First-principles data

Within HSE03, the (10-10) surface of SrNiCu2Ga4 in R-3m (5.9 Å film) is found to have a computed band gap of 0.0 eV. In6Al3GaP10 in C2 was studied in SevenNet-0 (machine-learned potential), where its compression modulus equals 65 GPa. The (110) surface of ordered PbSn₂S₁.₅Se₁.₅ in P2/m (film thickness 10.8 Å) was studied in HSEsol, where its ionization energy equals 4.9 eV. Within HSE, the (112̄0) surface of Ca₄MgTe₅ in R3̄m (film thickness 6.6 Å) is found to have an ionization energy of 4.4 eV. Within PET-OMAD-S (machine-learned potential), the point defect In_Sc⁰ in ScCo₂In in P4/mmm (32-atom supercell, referenced to the pure elements) is found to have an E_f of 1.2 eV. Ru substituting for Hf in HfSe3 in P21/m (1 in 8) was studied in r²SCAN (remark: doubtful: it includes the strain energy of another functional's geometry), where its substitution energy E_sub equals 4.7 eV. Within rVV10, the point defect Clᵢ⁰ in tungsten tetrachloride in C2/m (40-atom supercell) (remark: doubtful: the moment doesn't fit the electron count, so bands are partly filled on this k-mesh) is found to have a total magnetization of the cell of 0.750 μB and a highest spin magnetic moment among all atomic sites of 0.176 μB. SrPdSn in P6̄2m was studied in PET-OMAD-S (machine-learned potential), where its compression modulus equals 64 GPa. Within r²SCAN, Mg2CuInS4 in I-42m is found to have a computed largest E_g near the Fermi energy of 1.528 eV and a computed energy separation between the highest filled and lowest empty states of 1.528 eV. The point defect Pb_Bi in RbLi₂BiCl₆ in R3̄ (substituted fraction x = 1/4) was studied in GGA-PBEsol, where its total magnetization of the cell equals 1 μB and its highest spin magnetic moment among all atomic sites equals 0.200 μB. Within r²SCAN, Pb3Mn3P2TeO14 in P321 (remark: not the ground state) is found to have a computed largest E_g near the Fermi energy of 1.829 eV and a computed energy separation between the highest filled and lowest empty states of 1.829 eV. A (110) film of TiVO4 (about 14 Å thick ({112} on the underlying tetragonal axes), with S for the outermost O) was studied in r²SCAN, where its highest spin magnetic moment among all atomic sites equals 1.246 μB. Within r²SCAN, ytterbium hexaboride in Pm3̄m is found to have an E_form of -0.6 eV/atom. Within r²SCAN, the (112̄0) surface of ScCuIn in P6₃/mmc (film thickness 6.7 Å) is found to have a workfunction of 4.3 eV. Within mBEEF, HfZr₂Zn₃ in P4/mmm (remark: doubtful: it includes the strain energy of another functional's geometry) is found to have an E_form of -0.3 eV/atom. Hf₄AuS₈ in I4̄m2 was studied in r²SCAN, where its unit cell dimension a equals 7.425 Å and its c-axis lattice parameter equals 10.50 Å. Within HSE06+D3(BJ), the point defect Sb_Se (site 3 of 4) in 4Ha-tantalum diselenide (substituted fraction x = 1/24) is found to have a mean density of states in a window of roughly ±0.4 eV centred on E_F of 0.561 states/eV per atom. InSn2Te3 in P-3m1 was studied in r2SCAN+SOC (remark: doubtful: it includes the strain energy of another functional's geometry), where its E_form equals -0.3 eV/atom. Ta₂MoAlN₂ in P2₁/m was studied in r2SCAN+SOC, where its mean density of states in a window of roughly ±0.4 eV centred on E_F equals 0.360 states/eV per atom. DyTi₂In₃Ga in Fmm2 was studied in PET-OMat-S (machine-learned potential), where its modulus of rigidity (Hill average) equals 41.47 GPa, its isotropic Young's modulus in the Voigt–Reuss–Hill (VRH) scheme equals 105.4 GPa, its highest zone-center phonon frequency of the computed cell equals 248.5 cm-1, its formation energy referenced to the I4/mmm phases of DyTi₂Ga₄ and DyTi₂In₄ equals 19.28 meV atom⁻¹, its VRH Poisson's ratio equals 0.271 and its polycrystalline P-wave velocity equals 4.163 km s⁻¹. The point defect Ti_Cu in CZTS in I4̄2m (substituted fraction x = 1/8) was studied in r2SCANh (remark: doubtful: the moment doesn't fit the electron count, so bands are partly filled on this k-mesh), where its computed energy separation between the highest filled and lowest empty states equals 0.000 eV, its total magnetization of the cell equals 2.25 μB and its highest spin magnetic moment among all atomic sites equals 1.413 μB. CaZnSe₂ in Cmmm was studied in WC, where its electron effective mass equals 0.21 m₀. Within GGA-PBEsol, BaPt₂In in R3̄m is found to have a wavenumber of the lowest-lying optical phonon at the Brillouin zone centre (negative if imaginary) of 57.03 cm-1. The point defect Nb_V (site 2 of 3) in V₃RuNi₃Si₅ in R3m (substituted fraction x = 1/9) was studied in r²SCAN, where its mean density of states in a window of roughly ±0.4 eV centred on E_F equals 0.453 states/eV per atom, its spin polarisation near the Fermi level equals 4.04 %, its total magnetization of the cell equals 6.171 μB and its highest spin magnetic moment among all atomic sites equals 1.000 μB.